Computed values

crystal, space group, case, method, remark, result
intermetallic Fe2Ni2OsIr7, Cmm2, -, DFT (LDA), -, electronic DOS in a window of about ±0.4 eV centered on the Fermi energy 1.133 states/eV per atom; spin polarization P close to the Fermi level 0.71 %; max. atomic spin moment ms 2.322 μB
CGe12Sn3, P3m1, -, SCAN, -, electronic DOS in a window of about ±0.4 eV centered on the Fermi energy 0.138 states/eV per atom
C2HfN5Nb6, Imm2, at a pressure of 16 GPa, DFT (PBEsol), -, electronic DOS in a window of about ±0.4 eV centered on the Fermi energy 0.395 states/eV per atom
intermetallic Pd4Ni, R-3m, NM calculation, BEEF-vdW, -, electronic DOS in a window of about ±0.4 eV centered on the Fermi energy 2.065 states/eV per atom; ΔE relative to the ferromagnetic (FM) start 155.2 meV per Ni atom
Zr2WMoS8, Pmm2, -, DFT (LDA), -, electronic DOS in a window of about ±0.4 eV centered on the Fermi energy 0.577 states/eV per atom
CFe2Sc2Sn2, C2/m, AFM stacking of FM (010) layers, DFT (PBEsol), -, electronic DOS in a window of about ±0.4 eV centered on the Fermi energy 0.762 states/eV per atom; max. atomic spin moment ms 0.878 μB; energy relative to the ferromagnetically initialized state 18.23 meV per Fe atom
S5TaTe3W3, Pm, -, r2SCAN+D3(BJ), -, electronic DOS in a window of about ±0.4 eV centered on the Fermi energy 0.360 states/eV per atom
intermetallic CoPd3Pt3, R3m, "spin-polarized, FM", DFT (r2SCAN), -, electronic DOS in a window of about ±0.4 eV centered on the Fermi energy 1.167 states/eV per atom; spin polarization P close to the Fermi level -31.16 %; max. atomic spin moment ms 2.200 μB
As4B3In3Sb2, P3m1, -, mTASK, -, electronic DOS in a window of about ±0.4 eV centered on the Fermi energy 0.085 states/eV per atom
Ga4Ni8ScTi2Zr, I4/mmm, -, DFT (r2SCAN), -, electronic DOS in a window of about ±0.4 eV centered on the Fermi energy 0.657 states/eV per atom
gallium tin selenide (Ga4SnSe8), R3m, -, WC, -, electronic DOS in a window of about ±0.4 eV centered on the Fermi energy 0.310 states/eV per atom
C3Ge6Si5, Cm, uniaxial strain ε = +2% along [001], GFN1-xTB (tight binding), -, electronic DOS in a window of about ±0.4 eV centered on the Fermi energy 0.102 states/eV per atom
hafnium tantalum tungsten nitride (Hf3Ta2WN6), P3m1, uniaxial strain ε = -3% along [11-20], DFT (r2SCAN), -, "electronic DOS in a window of about ±0.4 eV centered on the Fermi energy 0.280 states/eV per atom; energy relative to the unstrained structure 15.24 meV/atom; uniaxial stress (+ tensile, − compressive) -15.52 GPa"
Ge2InMgPd8Pt2, I4/mmm, under biaxial strain of +3.6% in the (001) plane, r2SCAN+rVV10, -, electronic DOS in a window of about ±0.4 eV centered on the Fermi energy 0.515 states/eV per atom
intermetallic MnFe8Pd3, Pmmm, -, WC, -, electronic DOS in a window of about ±0.4 eV centered on the Fermi energy 0.947 states/eV per atom; spin polarization P close to the Fermi level -42.07 %; max. atomic spin moment ms 3.296 μB
C6Mo3Si2Ti, P3m1, -, vdW-DF-cx, "doubtful: the average over energy may be far from the value at the Fermi level itself, and can even change the other way", electronic DOS in a window of about ±0.4 eV centered on the Fermi energy 0.441 states/eV per atom